r²SCAN run on Pt6Mg5Ca(0 1 0) surface (Cmmm), 19.1 Å film finished: surface energy γ = 1.55 J/m2